DFT results

InGaZnO4 (amorphous, low density, 5.53 g/cm³), O atom (bonded to 1 In, 1 Ga and 1 Zn; to 1 In, 1 Ga and 2 Zn without the defect; 2.24 Å from the defect) at interstitial H (charge +1; as a hydroxyl; nearest metals Zn at 2.4 Å, In at 2.6 Å, In at 2.7 Å, Ga at 2.9 Å and In at 3.4 Å) | r2SCAN (remark: such values missed their lab check; a learned potential made the glass; includes a lasting rearrangement of the glass) | ¹⁷O QCC (C_Q): -4.36 MHz | EFG asymmetry parameter η: 0.73